Simulation summary

Formula	Space group	System	Method	Remark	Result
hydroxyl-covered monoclinic HfO2(-111) with OH densities of 2.3 nm⁻² (terminal) and 2.3 nm⁻² (bridging)	-	surface O atom (bonded to H and Hf, and to Ir of the adsorbate; 0.1 Å above the adsorbate-free surface's top heavy atom) beside the adsorbed product of the step O-H* + Ir(acac)3 → O-Ir(acac)2* + Hacac, surface coverage 0.76 nm⁻²	r2SCAN ΔSCF on r2SCAN+rVV10 geometries	its lab check passed, but had no case like this; the product may have lower forms	core-level O 1s binding energy (from the vacuum level of the adsorbate-free surface, calibrated to one measured line) 536.64 eV; core-level O 1s binding-energy shift (relative to the substrate's own line) 1.44 eV; initial-state part of the O 1s shift (relative to the substrate's own line) 0.68 eV; final-state (screening) part of the O 1s shift (relative to the substrate's own line) 0.76 eV
α-quartz SiO2(10-10) with 7.6 vicinal silanols per nm²	-	etch step (*O)SiF3 + HF(g) + NH3(g) → *OH + NH3(g) + SiF4(g) (HF breaking the last Si-O back bond, with NH3 as the proton's relay; once the site has reacted with 2 HF), 1.31 nm² cell	RPBE//r2SCAN+rVV10	not checked against measurements	reaction energy (from the separated reactants to the separated products) -0.67 eV; reaction energy (from the separated reactants to the separated products, at the best site found) -0.84 eV; reaction energy (from the separated reactants to the adsorbed products, before desorption) -0.82 eV
amorphous oxide with a metal composition of In:Ga:Zn = 1:3:6	-	Ga atom (with a share of the trapped electrons; neighbours O at 1.88, 1.90 and 1.90 Å; nearest metal Ga at 2.39 Å; 1.27 Å from the defect) at an O vacancy with one H 3.7 Å away (charge -1; as H on metal; the missing O was bonded to 1 Ga and 3 Zn; the metals nearest to the vacant site are Ga at 1.3 Å, Ga at 1.7 Å, Zn at 2.3 Å, Zn at 3.3 Å and Zn at 3.4 Å)	DFT-r2SCAN	such values missed their lab check; a learned potential made the glass; metals trap two of the electrons, and in HSE06 such forms are almost never as stable as charge +1	quadrupole coupling C_Q of ⁷¹Ga -19.6 MHz; field-gradient asymmetry η 0.52
low-density amorphous InGaZnO4 (5.24 g/cm³)	-	Ga atom (bonded to 4 O; 2.84 Å from the defect) at an O vacancy holding one H (charge -1; as H on metal; the missing O was bonded to 1 In, 1 Ga and 1 Zn; nearest metals Ga at 1.5 Å, Zn at 1.7 Å, In at 2.3 Å, Zn at 3.0 Å and Zn at 3.3 Å)	HSE06 on r2SCAN geometries	such values missed their lab check; a learned potential made the glass; it may ionize in a larger cell; metals trap two of the electrons, and in HSE06 such forms are almost never as stable as charge +1; the sign means little, as η is near 1	quadrupole coupling C_Q of ⁷¹Ga 19.5 MHz
freestanding ZrO2 membrane with (001) faces and 6 cation layers, derived from the antipolar orthorhombic Pbca polymorph	-	orientation given for a 10.1 × 5.3 × 5.1 Å bulk cell, each surface with 2 NH in place of 2 O per 53 Å²	r2SCAN+rVV10	not checked against measurements; sensitive to the arrangement of H	magnitude of the difference between its faces' vacuum levels 0.00 eV
gas-phase protolysis MoH2(EtCp)2 + HCl → MoH2(EtCp)Cl + EtCpH	-	EtCpH: 1-ethylcyclopentadiene	transition-state theory with Eckart tunneling on ωB97M-V//ωB97X-D3(BJ)	this method missed its lab check on rates	log10 of the rate constant in cm³ molecule⁻¹ s⁻¹ (100 °C, high-pressure limit) -29.9; log10 of the rate constant in cm³ molecule⁻¹ s⁻¹ (200 °C, high-pressure limit) -26.5; log10 of the rate constant in cm³ molecule⁻¹ s⁻¹ (300 °C, high-pressure limit) -24.3; log10 of the rate constant in cm³ molecule⁻¹ s⁻¹ (400 °C, high-pressure limit) -22.7
conversion of H2O + SiF3(OGa(OH)2(H2O)) to SiF3(OH) + Ga(OH)3(H2O) in water	-	undissociated species, c = 1 mol/L, pure H2O as implicit solvent only	PBE0-D3(BJ)/SMD//B3LYP-D4	checked against only a few measurements	Gibbs energy of reaction at 25 °C 21.2 kJ/mol
otherwise H-covered Si(111)	-	band of the antisymmetric Si-H stretch of SiH3 bonded to Si (4 modes per cell) at the reacting site after the step Si2H6(g) → SiH3* + SiH3* (at two neighbouring top atoms (bare Si and bare Si)), 1.2 nm² cell	r2SCAN+rVV10	not checked against measurements; the product may have lower forms	infrared intensity (per cell, field normal to the surface) 1.3 km/mol
diamond(100)-(2×1), with one H on each dimer atom	-	etch step (*C)2(*CH)CH + HF(g) + HF(g) → (*C)2(*CH)CF + HF(g) + H2(g) (HF replacing H, with a second HF as the proton's relay), 1.01 nm² cell	r2SCAN+rVV10	-	change in the cell's outward dipole (after the step, with any gaseous product gone, from the surface before the step) -0.17 e Å
HfZrO4	P21	Rh on Zr's site, an ordered alloy	DD-RSH-CAM	-	distance from the Rh atom to its nearest neighbour, O (charge -3) 2.00 Å; displacement of the Rh atom from the lattice site (charge -3) 0.96 Å; distance from the Rh atom to its nearest neighbour, O (charge -5) 2.04 Å; displacement of the Rh atom from the lattice site (charge -5) 1.26 Å
4H-SiC	-	C–Mg complex (C_i–Mg_Si), quasi-cubic Si site, spin moment 0 μB in charge state 0 and 1 μB in charge state -1	HISS	such barriers missed their lab check, and real ones can be far lower	classical capture barrier from the configuration-coordinate curves (hole capture at charge -1) 1.76 eV; Marcus capture barrier (hole capture at charge -1) 0.55 eV
solid Cr(C5H4Me)2	-	molecular crystal, sp. gr. P21/c, Z(primitive) = 4	PBE0-D4//rev-vdW-DF2	the same calculation in rev-vdW-DF2 missed its lab check on differences between like compounds; melting and decomposition are ignored; this method overstates metal-organics' vapor pressures, on average over tenfold	log10 of the vapor pressure in Pa (25 °C) 2.0; log10 of the vapor pressure in Pa (75 °C) 4.0; log10 of the vapor pressure in Pa (125 °C) 5.4; sublimation temperature at a vapor pressure of 1 Torr 300 K
interstitial O near the interface of SiO2 with the ±c faces of 4H-SiC	-	0.4 Å into the amorphous SiO2 from interface 2, the C face, (000-1), of 4H-SiC against SiO2, bonded to 1 C + 1 Si at charge +1, bonded to 3 Si at charge -2	DFT-HSE06	one site in one model; one charge is only metastable; this method missed its lab check	transition level above valence band of 4H-SiC (+1/0) -1.11 eV; transition level below conduction band of 4H-SiC (+1/0) 4.24 eV; transition level above valence band of amorphous SiO2 (+1/0) 1.22 eV; transition level below conduction band of amorphous SiO2 (+1/0) 6.25 eV; transition level above valence band of 4H-SiC (0/-1) 3.75 eV; transition level below conduction band of 4H-SiC (0/-1) -0.61 eV
amorphous In-Ga oxide (In:Ga = 1:5)	-	O atom (neighbours Ga at 1.88 Å (which has 5 O), Ga at 1.90 Å (5 O), Ga at 1.97 Å (4 O); 2.43 Å from the defect) at interstitial H (charge -1; as H on metal; nearest metals Ga at 1.6 Å, Ga at 1.7 Å, Ga at 2.7 Å, Ga at 3.1 Å and Ga at 3.1 Å)	DFT-r2SCAN	not checked against measurements; a learned potential made the glass; usually not the lowest form at this charge; without the cell's charged background, about 0.2 eV higher per unit of positive charge; with the core hole its sign may differ	initial-state O 1s binding-energy shift (relative to its element's mean in the defect-free film) 0.01 eV; initial-state O 1s binding-energy shift (relative to the same atom without the defect) -0.51 eV
shorted FeCAP made of (001)-oriented Pca21 ZrO2 and Mo(110) electrodes	-	8 cation planes thick, bcc Mo strained to fit the film, abrupt single-domain model, polarization counted from cubic fluorite, with 1 O removed for each outermost cation at its top interface	PBEsol on r2SCAN+rVV10 geometries	not checked against measurements; such voltages were far off in lab checks, mostly with the wrong sign	built-in voltage (top electron barrier minus bottom, at zero displacement field) -0.50 V
RuAl	#221	Nb diffusing by the vacancy mechanism, Al-site substitutional–vacancy pair, vacancy also on the Al site	optB86b-vdW on r2SCAN geometries	not checked against measurements; the vacancy wasn't relaxed in its final electronic state; in the lowest pair an atom of Ru has filled the Al vacancy and left its own site empty	solute-vacancy binding energy (positive if they attract) -0.06 eV